Simulation summary

| crystal | case | theory | remark | result |
|---|---|---|---|---|
| amorphous In-Ga-O with In:Ga = 1:2 | O atom (bonded to 3 In and 1 Ga at 2.12 to 2.20 Å), defect-free, quenched sample 5 | HSE06 on r²SCAN geometries | such values missed their lab check; a learned potential made the glass | C_Q(¹⁷O) 2.35 MHz |
| amorphous Ga-Zn oxide (Ga:Zn = 1:2) | O atom (bonded to 2 Ga and 1 Zn at 1.84 to 2.02 Å), defect-free, quenched sample 7 | r2SCAN | such values missed their lab check; a learned potential made the glass | C_Q(¹⁷O) 4.62 MHz; quadrupolar asymmetry parameter ηQ 0.83 |
| amorphous In-Zn-O with In:Zn = 1:1 | O atom (of a hydroxyl; neighbours In at 2.08 Å (which has 5 O), In at 2.32 Å (6 O), In at 2.39 Å (6 O); H at 1.013 Å; 1.01 Å from the defect) at interstitial H (charge +1; as a hydroxyl; nearest metals Zn at 2.5 Å, In at 2.6 Å, In at 2.6 Å, In at 2.7 Å and In at 3.1 Å) | LAK on r²SCAN geometries | such values missed their lab check; a learned potential made the glass; includes a lasting rearrangement of the glass | C_Q(¹⁷O) 3.76 MHz; quadrupolar asymmetry parameter ηQ 0.79 |
| non-crystalline In–Ga–Zn oxide with [In]:[Ga]:[Zn] = 5:1:3 | O atom (bonded to 2 In and 2 Zn; 3.26 Å from the defect) at an O vacancy holding one H (charge -1; as H on metal; the missing O was bonded to 4 In; nearest metals In at 1.8 Å, In at 1.9 Å, In at 2.1 Å, In at 2.8 Å and Ga at 3.7 Å) | LAK on r²SCAN geometries | such values missed their lab check; a learned potential made the glass; it may ionize in a larger cell; metals trap two of the electrons, and in HSE06 such forms are almost never as stable as charge +1 | C_Q(¹⁷O) 2.46 MHz |
| non-crystalline In–Ga–Zn oxide with [In]:[Ga]:[Zn] = 2:1:3 | O atom (bonded to 2 In and 2 Zn at 1.99 to 2.28 Å), defect-free, quenched sample 4 | r2SCAN | such values missed their lab check; a learned potential made the glass | C_Q(¹⁷O) 2.85 MHz; quadrupolar asymmetry parameter ηQ 0.20 |
| non-crystalline In–Ga–Zn oxide with [In]:[Ga]:[Zn] = 1:3:6 | O atom (bonded to 1 Ga and 3 Zn; to 1 Ga and 2 Zn without the defect; 3.46 Å from the defect) at interstitial H (charge -1; as a hydroxyl; nearest metals Zn at 2.6 Å, Zn at 2.7 Å, Zn at 2.9 Å, Ga at 3.0 Å and In at 3.2 Å) | LAK on r²SCAN geometries | such values missed their lab check; a learned potential made the glass; it may ionize in a larger cell; metals trap two of the electrons, and in HSE06 such forms are almost never as stable as charge +1 | C_Q(¹⁷O) 3.50 MHz |
| non-crystalline In–Ga–Zn oxide with [In]:[Ga]:[Zn] = 3:2:1 | O atom (bonded to 3 In; 3.67 Å from the defect) at an O vacancy (charge +2; the missing O was bonded to 4 In; nearest metals In at 2.3 Å, In at 2.4 Å, In at 2.6 Å, In at 2.7 Å and Ga at 3.3 Å) | r2SCAN | such values missed their lab check; a learned potential made the glass; the structure isn't a minimum in HSE06 | C_Q(¹⁷O) 5.51 MHz; quadrupolar asymmetry parameter ηQ 0.22 |
| amorphous Ga-Zn-O with Ga:Zn = 5:1 | O atom (bonded to 3 Ga; 3.26 Å from the defect) at an O vacancy holding two H (charge 0; as two H on metals; the missing O was bonded to 3 Ga; nearest metals Ga at 1.7 Å, Ga at 1.9 Å, Ga at 2.3 Å, Ga at 3.3 Å and Ga at 3.4 Å) | LAK on r²SCAN geometries | such values missed their lab check; a learned potential made the glass | C_Q(¹⁷O) 6.11 MHz |
| InGaZnO4 in the amorphous phase | O atom (neighbours Ga at 1.87 Å (which has 4 O), Zn at 1.95 Å (4 O), Zn at 2.24 Å (5 O), In at 2.26 Å (6 O); 2.58 Å from the defect) at an O vacancy (charge +2; the missing O was bonded to 1 In, 1 Ga and 2 Zn; nearest metals Zn at 2.2 Å, Zn at 2.4 Å, Ga at 2.5 Å, In at 2.6 Å and Ga at 3.5 Å) | LAK on r²SCAN geometries | such values missed their lab check; a learned potential made the glass | C_Q(¹⁷O) -1.58 MHz; quadrupolar asymmetry parameter ηQ 0.74 |
| amorphous In-Zn oxide (In:Zn = 5:1) | O atom (bonded to 4 In at 2.17 to 2.40 Å), defect-free, quenched sample 3 | r2SCAN | such values missed their lab check; a learned potential made the glass | C_Q(¹⁷O) 3.29 MHz; quadrupolar asymmetry parameter ηQ 0.69 |
| amorphous In-Ga-O with In:Ga = 1:1 | O atom (bonded to 1 In and 2 Ga at 1.78 to 2.14 Å), defect-free, quenched sample 8 | r2SCAN | such values missed their lab check; a learned potential made the glass | C_Q(¹⁷O) 5.97 MHz; quadrupolar asymmetry parameter ηQ 0.62 |
| amorphous In-Ga-O with In:Ga = 2:1 | O atom (bonded to 4 In; 2.65 Å from the defect) at an O vacancy with one H 4.3 Å away (charge -1; as H on metal; the missing O was bonded to 2 In and 1 Ga; the metals nearest to the vacant site are In at 1.8 Å, In at 2.0 Å, In at 2.2 Å, In at 2.3 Å and In at 3.8 Å) | HSE06 on r²SCAN geometries | such values missed their lab check; a learned potential made the glass; it may ionize in a larger cell; metals trap two of the electrons, and in HSE06 such forms are almost never as stable as charge +1 | C_Q(¹⁷O) -3.06 MHz |
| amorphous Ga-Zn oxide (Ga:Zn = 2:1) | O atom (bonded to 2 Ga and 1 Zn at 1.85 to 1.94 Å), defect-free, quenched sample 3 | r2SCAN | such values missed their lab check; a learned potential made the glass | C_Q(¹⁷O) 5.66 MHz; quadrupolar asymmetry parameter ηQ 0.13 |
| amorphous In-Ga-Zn oxide (In:Ga:Zn = 4:2:3) | O atom (bonded to 2 In, 1 Ga and 1 Zn; 3.08 Å from the defect) at an O vacancy (charge 0; the missing O was bonded to 1 In, 1 Ga and 2 Zn; nearest metals Ga at 1.5 Å, Zn at 1.7 Å, Zn at 2.1 Å, In at 2.4 Å and Zn at 3.4 Å) | r2SCAN | such values missed their lab check; a learned potential made the glass; the sign means little, as η is near 1 | C_Q(¹⁷O) 2.26 MHz; quadrupolar asymmetry parameter ηQ 0.90 |
| non-crystalline In–Ga–Zn oxide with [In]:[Ga]:[Zn] = 2:3:1 | O atom (bonded to 2 In and 2 Ga; 3.30 Å from the defect) at interstitial H (charge -1; as a hydroxyl; nearest metals Zn at 2.4 Å, In at 2.5 Å, In at 2.5 Å, Ga at 2.7 Å and Ga at 2.7 Å) | r2SCAN | such values missed their lab check; a learned potential made the glass; metals trap two of the electrons, and in HSE06 such forms are almost never as stable as charge +1 | C_Q(¹⁷O) 2.36 MHz; quadrupolar asymmetry parameter ηQ 0.87 |
| non-crystalline In–Ga–Zn oxide with [In]:[Ga]:[Zn] = 1:1:2 | O atom (bonded to 1 In, 1 Ga and 1 Zn; 3.72 Å from the defect) at an O vacancy (charge 0; the missing O was bonded to 2 In and 1 Ga; nearest metals Ga at 1.5 Å, In at 1.7 Å, In at 2.2 Å, Ga at 3.3 Å and Ga at 3.5 Å) | r2SCAN | such values missed their lab check; a learned potential made the glass | C_Q(¹⁷O) 3.83 MHz; quadrupolar asymmetry parameter ηQ 0.42 |
| amorphous Ga-Zn oxide (Ga:Zn = 1:1) | O atom (neighbours Ga at 1.81 Å (which has 4 O), Ga at 1.84 Å (4 O), Zn at 2.11 Å (4 O); 3.52 Å from the defect) at an O vacancy (charge +2; the missing O was bonded to 2 Ga and 1 Zn; nearest metals Zn at 2.5 Å, Ga at 2.9 Å, Ga at 2.9 Å, Zn at 2.9 Å and Ga at 3.1 Å) | HSE06 on r²SCAN geometries | such values missed their lab check; a learned potential made the glass; includes a lasting rearrangement of the glass | C_Q(¹⁷O) 4.65 MHz; quadrupolar asymmetry parameter ηQ 0.62 |
| amorphous In-Ga-Zn oxide (In:Ga:Zn = 1:4:1) | O atom (bonded to 1 In and 2 Ga; 2.87 Å from the defect) at interstitial H (charge +1; as a hydroxyl; nearest metals Ga at 2.4 Å, In at 2.8 Å, Ga at 2.8 Å, Ga at 3.0 Å and In at 3.1 Å) | r2SCAN | such values missed their lab check; a learned potential made the glass | C_Q(¹⁷O) 5.45 MHz; quadrupolar asymmetry parameter ηQ 0.15 |
| amorphous In-Zn-O with In:Zn = 2:1 | O atom (bonded to 2 In and 2 Zn; 2.89 Å from the defect) at an O vacancy holding one H (charge -1; as H on metal; the missing O was bonded to 2 In and 1 Zn; nearest metals In at 1.4 Å, In at 2.0 Å, Zn at 3.1 Å, Zn at 3.2 Å and In at 3.7 Å) | LAK on r²SCAN geometries | such values missed their lab check; a learned potential made the glass; metals trap two of the electrons, and in HSE06 such forms are almost never as stable as charge +1; includes a lasting rearrangement of the glass | C_Q(¹⁷O) 2.21 MHz |
| amorphous In-Ga-Zn oxide (In:Ga:Zn = 3:1:1) | O atom (bonded to 2 In and 2 Zn; 2.97 Å from the defect) at an O vacancy holding one H (charge +1; as H on metal; the missing O was bonded to 3 In and 1 Zn; nearest metals In at 2.1 Å, In at 2.2 Å, Zn at 2.6 Å, In at 2.7 Å and Zn at 2.9 Å) | HSE06 on r²SCAN geometries | such values missed their lab check; a learned potential made the glass | C_Q(¹⁷O) 3.34 MHz |
| non-crystalline In–Ga–Zn oxide with [In]:[Ga]:[Zn] = 1:3:2 | O atom (bonded to 2 Ga and 2 Zn; 3.13 Å from the defect) at interstitial H (charge -1; as a hydroxyl; nearest metals Zn at 2.4 Å, Ga at 2.4 Å, In at 2.7 Å, Zn at 2.8 Å and Zn at 2.8 Å) | r2SCAN | such values missed their lab check; a learned potential made the glass; metals trap two of the electrons, and in HSE06 such forms are almost never as stable as charge +1 | C_Q(¹⁷O) -3.16 MHz; quadrupolar asymmetry parameter ηQ 0.88 |
| non-crystalline In–Ga–Zn oxide with [In]:[Ga]:[Zn] = 1:1:4 | O atom (bonded to 2 In and 2 Zn; 3.18 Å from the defect) at an O vacancy with one H 3.8 Å away (charge -1; as H on metal; the missing O was bonded to 1 In, 1 Ga and 2 Zn; the metals nearest to the vacant site are Zn at 1.6 Å, In at 1.6 Å, Zn at 2.1 Å, Zn at 2.4 Å and Ga at 2.9 Å) | LAK on r²SCAN geometries | such values missed their lab check; a learned potential made the glass; it may ionize in a larger cell; metals trap two of the electrons, and in HSE06 such forms are almost never as stable as charge +1 | C_Q(¹⁷O) 4.45 MHz |
| Ga2O3 in the amorphous phase | O atom (bonded to 3 Ga; 3.26 Å from the defect) at interstitial H (charge -1; as H on metal; nearest metals Ga at 1.6 Å, Ga at 2.3 Å, Ga at 3.0 Å, Ga at 3.1 Å and Ga at 3.2 Å) | LAK on r²SCAN geometries | such values missed their lab check; a learned potential made the glass; usually not the lowest form at this charge | C_Q(¹⁷O) 5.72 MHz |
| amorphous In-Zn-O with In:Zn = 1:2 | O atom (bonded to 2 In and 3 Zn at 1.97 to 2.53 Å), defect-free, quenched sample 7 | HSE06 on r²SCAN geometries | such values missed their lab check; a learned potential made the glass | C_Q(¹⁷O) -2.53 MHz |